DFT results

* tetragonal Na1 P1 Zn1 (P4/nmm): r²SCAN net magnetic moment μ 0.00 μB per atom
* tetragonal As1 B2 P1(100) (P$\bar{4}$m2): r²SCAN+rVV10 surface energy 2.02 J/m^2
* cubic Hf1 S1 (Fm$\bar{3}$m): r²SCAN atomic volume 17.0 Å³ per atom
* MnNiZn (Cmcm): r²SCAN K$_0$ 140 GPa